Computed values

At the HSE06@PBE level, a free-standing 2D crystal of alpha-molybdenum ditelluride (thickness of 3 layers) shows a VBM depth below vacuum of 4.9 eV. When MoTe2 (P63/mmc) is measured, the ionisation energy is 4.9 eV ((0001) face, photoemission).
At the GGA-PBEsol level, a free-standing 2D crystal of Pt₃S₇SeZr (remark: doubtful: it includes the strain energy of another functional's geometry) shows an E_mix (reference: Pt₄SeS₇ and Zr₄SeS₇ sheets of the same type) of 55.71 meV atom⁻¹.
According to rSCAN, Mn substituting for Bi in a sheet of BiSbSe3 (25% Mn) (remark: doubtful) has a work function of 5.8 eV.
According to HSE06@PBE, BrCa₂Sb (112̄0) in P6̄m2, #187 (7.9 Å slab) has a theoretical direct band gap of 2.006 eV.
At the PET-MAD-S 1.6 (machine-learned potential) level, CN₂Ti₃ (001) in I4/mmm, #139 (6.4 Å slab) shows a surface energy of 1.4 J m⁻².
At the rev-vdW-DF2 level, a (001)-oriented slab of silica (with a thickness of about 9 Å) shows a VBM depth below vacuum of 8.3 eV.
According to GGA-PBE, the Bi_Ge defect (next to 3 Ge and 1 Si) in ordered Ge₀.₄Si₀.₆ in C2/m, #12 (1/12 substitution) has an energy of substitution of 1.5 eV.
At the LDA level, a free-standing 2D crystal of MoSeTe in P3̄m1, #164 (layer number N = 1) (remark: doubtful) shows a VBM depth below vacuum of 5.0 eV.